Q: What does r2SCAN give for monoclinic Li5Mg2Ag5 [C2/m, #12]?
A: The density ρ is 5.11 g/cm3, the energy relative to competing phases is 20 meV/atom, the cohesive energy of the solid is 2.30 eV/atom and the DOS at EF is 0.29 per eV per atom.

Task: estimate the r2SCAN, without spin-orbit coupling, over all directions result for tetragonal TlGaTe2 [I4/mcm, #140].
Answer: average electron effective mass 0.37 mₑ

Task: estimate the r2SCAN+DMFT at 600 K with a fixed double counting result for Co2ZrAl [Fm-3m].
Answer: DMFT-calculated visible light transmission (VLT) through a 10 nm metal layer 22 %, paramagnetic gap from the DMFT optics calculation 0.0 eV, ∫σ_DMFT(ω)dω/∫σ_band(ω)dω for ħω below 0.5 eV 78 %, α_DMFT(λ = 5000 nm) 26.6 per μm, DMFT reflectance at 5000 nm 86 % and DMFT solar absorptance of a flat surface 47.7 %

Task: estimate the anisotropic Eliashberg theory in r2SCAN result for orthorhombic Ti2BC [Cmcm, #63].
Answer: anisotropic Eliashberg Tc (r2SCAN, with any spin-orbit correction) 0.3 K

Q: What does r2SCAN give for a (111)-oriented cubic Ti3SnO surface [Pm-3m, #221]?
A: The surface formation energy is 1.22 J/m2.

Q: What does r2SCAN give for monoclinic AgCdGaS3 [Cm, #8]?
A: The volume per atom is 22.8 Å³ per atom.

Q: What does r2SCAN+rVV10 give for orthorhombic BaY2O4 [Pnma, #62]?
A: The volume per atom is 15.4 Å³ per atom.

Q: What does r2SCAN+U give for cubic Cu2ZnMn3O8 [P4_332, #212]?
A: The volume per atom is 10.3 Å³ per atom.

Task: estimate the phonons alone in r2SCAN, at 300 K result for orthorhombic Nd2Zn2Ga3 [Cmcm, #63] (spin-orbit: if heavy).
Answer: phonon contribution to the electrical resistivity at 300 K 36.08 μΩ-cm and r2SCAN electron mean free path at 300 K, including any spin-orbit correction 4.5 nm

Task: estimate the r2SCANh result for monoclinic CaMg2Ga2N4 [Cm, #8].
Answer: volume per atom 12.4 Å³ per atom

Task: estimate the r2SCAN result for cubic Ni2TiIn [Fm-3m, #225].
Answer: volume per atom 13.9 Å³ per atom

Task: estimate the r2SCAN result for the (111) surface of Ca3MoO6 [P21/c].
Answer: ionization potential 5.68 eV

Q: What does Boltzmann equation in r2SCAN+U give for monoclinic KCrV2O7 [P2/c, #13]?
A: The coherence fraction κC/κL at 300 K (r2SCAN+U, BTE) is 10.15 % and the mode-averaged phonon linewidth normalized by frequency at 300 K in r2SCAN with a Hubbard U correction is 1.8 %.

Task: estimate the an independent-particle absorption spectrum (r2SCAN, shifted to HSE06's gap) result for tetragonal Cd5TeS4 [I-4, #82].
Answer: calculated absorption onset relative to the band gap 0.04 eV, birefringence at 589 nm 0.014 and index of refraction at 589 nm 2.67

Q: What does HSE06 give for monoclinic Li2Er2B2SeO10 [P2_1/c, #14] (remark: 4f levels left out)?
A: The calculated Eg^dir is 4.56 eV.

Q: What does r2SCAN+rVV10 give for CaMg2P2 [P-3m1]?
A: The E_form is -1.15 eV/atom.